First-principles data

Within DFT-r2SCAN, an O atom (neighbours Ga at 1.96 Å (which has 5 O), In at 2.07 Å (5 O), In at 2.12 Å (4 O); H at 2.26 Å; 2.26 Å from the defect) at interstitial H (charge 0; as H on metal; nearest metals Zn at 1.8 Å, Zn at 1.8 Å, In at 2.7 Å, Ga at 2.9 Å and In at 3.1 Å) in a-InGaZnO4 at a low density of 4.75 g/cm³ (remark: a learned potential made the glass; the structure isn't a minimum in HSE06; this form is never the stable one in HSE06) is found to have an isotropic ¹⁷O hyperfine constant a_iso of -32.6 MHz, an oxygen-17 principal hyperfine parameter A of smallest magnitude of -12.6 MHz, a principal ¹⁷O HFCC (middle in magnitude) of -12.8 MHz and a ¹⁷O HFC tensor principal value of greatest magnitude of -72.4 MHz.